Calculated properties

[r²SCAN+rVV10 with independent particles and HSE06's gap] tin telluride (SnTe) in Pnma, no. 62, gap: HSE06, wavelength: 589, thickness: 500: spread in the absorption edge across light polarizations = 0.17 eV, α at λ = 589 nm = 49.42 per μm, photovoltaic efficiency limit for an absorber thickness of 500 nm = 8.0 %, ion-clamped dielectric constant within the independent-particle approximation (IPA) = 19.57; vs experiment: SnTe (cubic, Fm-3m): electronic permittivity 46.3 (298 K)
[r²SCAN with independent particles and HSE06's gap] Ta3O7F in Cmm2, no. 35, gap: HSE06, wavelength: 450, thickness: 500: spread in the absorption edge across light polarizations = 0.10 eV, α at λ = 450 nm = 0.00 per μm, photovoltaic efficiency limit for an absorber thickness of 500 nm = 0.0 %, ion-clamped dielectric constant within the independent-particle approximation (IPA) = 4.55, Abbe number Vd = 26.7
[r²SCAN with independent particles and HSE06's gap] ScAgBa2O4 in P4/mmm, no. 123, gap: HSE06, wavelength: 589, thickness: 500: spread in the absorption edge across light polarizations = 0.39 eV, α at λ = 589 nm = 0.00 per μm, photovoltaic efficiency limit for an absorber thickness of 500 nm = 1.6 %, ion-clamped dielectric constant within the independent-particle approximation (IPA) = 4.28, Abbe number Vd = 17.8
[r²SCAN with independent particles and HSE06's gap] chalcopyrite InGaP2 in I-42d, gap: HSE06, wavelength: 589, thickness: 500: spread in the absorption edge across light polarizations = 0.02 eV, α at λ = 589 nm = 0.00 per μm, photovoltaic efficiency limit for an absorber thickness of 500 nm = 16.1 %, ion-clamped dielectric constant within the independent-particle approximation (IPA) = 8.89
[r²SCAN with independent particles and r²SCANh's gap] HoKO2 in R-3m, no. 166, gap: own, wavelength: 589, thickness: 500: spread in the absorption edge across light polarizations = 0.00 eV, α at λ = 589 nm = 0.00 per μm, photovoltaic efficiency limit for an absorber thickness of 500 nm = 0.0 %, ion-clamped dielectric constant within the independent-particle approximation (IPA) = 3.29, Abbe number Vd = 40.9
[r²SCAN with independent particles and HSE06's gap] thortveitite-type scandium disilicate, gap: HSE06, wavelength: 589, thickness: 500: spread in the absorption edge across light polarizations = 0.27 eV, α at λ = 589 nm = 0.00 per μm, photovoltaic efficiency limit for an absorber thickness of 500 nm = 0.0 %, ion-clamped dielectric constant within the independent-particle approximation (IPA) = 3.09, Abbe number Vd = 56.0
[r²SCAN with independent particles and r²SCAN's gap] VTl2F5 in P4/mmm, no. 123, gap: own, wavelength: 193, thickness: 500: spread in the absorption edge across light polarizations = 0.58 eV, α at λ = 193 nm = 46.46 per μm, photovoltaic efficiency limit for an absorber thickness of 500 nm = 2.4 %, ion-clamped dielectric constant within the independent-particle approximation (IPA) = 3.15
[r²SCAN with independent particles and HSE06's gap] BeHg3S4 in I-42m, no. 121: spread in the absorption edge across light polarizations = 0.15 eV, ion-clamped dielectric constant within the independent-particle approximation (IPA) = 7.20
[r²SCAN+U with independent particles and r²SCAN+U's gap] Mo2Mg3O7 in Cc, no. 9: spread in the absorption edge across light polarizations = 0.35 eV, ion-clamped dielectric constant within the independent-particle approximation (IPA) = 5.90, α at λ = 589 nm = 11.97 per μm
[r²SCAN with independent particles and HSE06's gap] Ag2CdSiTe3S in P1: spread in the absorption edge across light polarizations = 0.31 eV, ion-clamped dielectric constant within the independent-particle approximation (IPA) = 7.80, photovoltaic efficiency limit for an absorber thickness of 500 nm = 22.7 %, α at λ = 589 nm = 2.18 per μm
[r²SCAN+U with independent particles and r²SCAN+U's gap] beta-FeMoO4 in C2/m: spread in the absorption edge across light polarizations = 0.19 eV, ion-clamped dielectric constant within the independent-particle approximation (IPA) = 4.87, α at λ = 589 nm = 1.33 per μm, photovoltaic efficiency limit for an absorber thickness of 50 nm = 6.9 %
[r²SCAN with independent particles and HSE06's gap] YAlCO in R-3m: spread in the absorption edge across light polarizations = 0.10 eV, ion-clamped dielectric constant within the independent-particle approximation (IPA) = 6.84, photovoltaic efficiency limit for an absorber thickness of 500 nm = 10.2 %, α at λ = 589 nm = 0.00 per μm